## NbC (F-43m), (110)-oriented surface, 6.8 Å film
MACE-MPA-0 (machine-learned potential) results
surface energy: 1.81 J/m2
experimental value: NbC (Fm-3m): mean surface energy = 2.35 J/m²

## CoFeCeP2 (I-4m2), (100)-oriented surface, 7.5 Å film
GGA-PBEsol results
remark: doubtful: it includes the strain energy of another functional's geometry
surface energy: 1.89 J/m2

## SnZnAsSb (R3m), (11-20)-oriented surface, 6.4 Å film
rev-vdW-DF2 results
remark: doubtful: it includes the strain energy of another functional's geometry
surface energy: 0.57 J/m2

## B2 NiAl (Pm-3m), (110) surface, 8.2 Å film
GGA-PBE results
surface energy: 1.58 J/m2

## η-TiNi3 (P63/mmc), (0001) surface, 14.6 Å film
MACE-MPA-0 (machine-learned potential) results
surface energy: 1.94 J/m2

## L10 PtFe, (110)-oriented surface, 9.5 Å film
EAM (force field) results
surface energy: 2.68 J/m2

## delta′-Ti2N (I41/amd), (100) surface, 6.2 Å film
AM05 results
remark: doubtful: it includes the strain energy of another functional's geometry
surface energy: 2.14 J/m2

## BiNiP (Pca21), (100)-oriented surface, 9.0 Å film
GGA-PBE results
remark: doubtful: it includes the strain energy of another functional's geometry
surface energy: 0.40 J/m2